Calculated properties

Calculations on cubic PbHfO$_{3}$ (Pm-3m, #221) with DFT-PBEsol (remark: without LO-TO splitting) yield a highest phonon wavenumber at q = 0 (without LO–TO splitting) of 580 1/cm. Calculations on orthorhombic Mn$_{7}$Co (Pmmm, #47) with DFT-PBE yield a magnetic moment per atom of 0.1 μB/atom. With DFT-PBEsol, we obtain for trigonal CdZn$_{2}$S$_{3}$ (P3m1, #156) a calculated direct band gap of 1.270 eV. With DFT-PBEsol, we obtain for tetragonal In$_{2}$GaP$_{3}$ (I-4m2, #119) (-3% biaxial strain in the (001) plane) an a-axis length of 3.924 Å, a unit cell dimension c of 17.78 Å, a mass density of 4.757 g/cm^3, a mean nearest-neighbor separation of 2.435 Å, a shortest In–neighbor distance in the first coordination shell of 2.503 Å and a distance from indium to the furthest atom in its first coordination sphere of 2.512 Å.